Simulation summary

We ran a search for other structures (r2SCAN, from learned potentials' guesses) on LiBePO4 [R3] and found that its energy of the lowest competing structure found in a search relative to this crystal is 12 meV atom⁻¹.